DFT results

amorphous 50La2O3·37Nb2O5·13Ta2O5 / r2SCAN with HSE06's shift (remark: a learned potential made the glass) / theoretical Tauc gap: 4.78 eV / refractive index at 633 nm: 2.096
amorphous P9Te40Se51 / r2SCAN with HSE06's shift (remark: a learned potential made the glass; this method failed a lab check: Tauc gap, between like materials) / theoretical Tauc gap: 0.782 eV
amorphous Sn15Ge35Te35Se15 / r2SCAN with HSE06's shift (remark: a learned potential made the glass; this method failed a lab check: Tauc gap, between like materials) / theoretical Tauc gap: 0.528 eV
amorphous 47.2TiO2·25.6HfO2·24.6ZrO2·2.6Al2O3 / r2SCAN with HSE06's shift (remark: a learned potential made the glass) / theoretical Tauc gap: 4.25 eV / refractive index at 633 nm: 2.243